r²SCAN gives the (001) facet of Hf5O2N5 [C2/m] a γ_surf of 1.6 J m-2.
r²SCAN+rVV10 predicts that the (111) facet of Ga4SbP3 [Amm2] has a γ_surf of 0.9 J m-2.
r²SCAN gives the (013) facet of BaCa2RhO5 [Immm] a γ_surf of 1.2 J m-2.
r²SCAN predicts that the (130) surface of HfZr5Si4 [P4/m] has a γ_surf of 2.2 J m-2.
r²SCAN predicts that the (301) facet of B27-TiB has a γ_surf of 3.3 J m-2.
r²SCAN predicts that the (0001) surface of NbVGeC [P63mc] has a γ_surf of 2.4 J m-2.
r²SCAN gives the (151) surface of Pd5B [C2/m] a γ_surf of 1.6 J m-2.
r²SCAN gives the (01-13) facet of HfTi2N3 [P-3m1] a γ_surf of 1.9 J m-2.
r²SCAN predicts that the (114) facet of La3Ag2Zn2Si4 [Immm] has a γ_surf of 1.1 J m-2.
r²SCAN+rVV10 gives the (001) facet of Ag2CdZn3Ga2S8 [P1] a γ_surf of 0.6 J m-2.
r²SCAN predicts that the (101) facet of S4N2 [P4_2nm] has a γ_surf of 0.1 J m-2.
r²SCAN gives the (130) facet of ZrTi2C [Cmmm] a γ_surf of 2.0 J m-2.
r²SCAN predicts that the (21-32) surface of LuCo3Be2 [P6/mmm] has a γ_surf of 2.4 J m-2.
r²SCAN+rVV10 gives the (0001) facet of hexagonal Y2O2S [P-3m1] a γ_surf of 1.2 J m-2.
r²SCAN gives the (01-11) facet of Y2Fe12Co5 [R-3m] a γ_surf of 2.2 J m-2.
r²SCAN predicts that the (110) facet of KPbBP2O8 [Cc] has a γ_surf of 0.6 J m-2.
r²SCAN gives the (10-10) facet of MgCu2 [P6_3/mmc] a γ_surf of 1.3 J m-2.
r²SCAN predicts that the (10-2) facet of In10SnS14 [Pm] has a γ_surf of 0.4 J m-2.
r²SCAN+rVV10 gives the (150) facet of Hf2CuSi4 [Cmcm] a γ_surf of 2.1 J m-2.
r²SCAN predicts that the (010) facet of BiTa2O6F [Imma] (remark: perhaps lowered by a distortion) has a γ_surf of 0.8 J m-2.
r²SCAN gives the (10-11) facet of La2GdO3 [P-3m1] a γ_surf of 1.0 J m-2.
r²SCAN predicts that the (101) facet of KAsO3 [P-1] has a γ_surf of 0.2 J m-2.
r²SCAN predicts that the (100) facet of Li2EuSiTe4 [I-42m] has a γ_surf of 0.3 J m-2.
r²SCAN predicts that the (11-1) facet of Al(NO3)3·6H2O [C2/c] has a γ_surf of 0.2 J m-2.
r²SCAN+rVV10 predicts that the (21-30) facet of BaSn3O4 [P-62c] has a γ_surf of 0.6 J m-2.
GGA-PBEsol predicts that the (111) facet of TiCuSiAs [P4/nmm] has a γ_surf of 1.5 J m-2.
r²SCAN gives the (311) facet of ZrNbFe4 [F-43m] a γ_surf of 2.5 J m-2.
r²SCAN+rVV10 gives the (101) facet of Dy3TlS [Pnma] a γ_surf of 1.3 J m-2.
r²SCAN gives the (10-13) surface of MnOs3 [P63/mmc] a γ_surf of 3.1 J m-2.
r²SCAN+rVV10 gives the (110) facet of NaSi2N3 [Cmc2_1] a γ_surf of 1.7 J m-2.
r²SCAN predicts that the (131) facet of ScHf3 [Cmcm] has a γ_surf of 2.0 J m-2.
r²SCAN predicts that the (11-21) facet of CaCu5-type YNi5 has a γ_surf of 2.1 J m-2.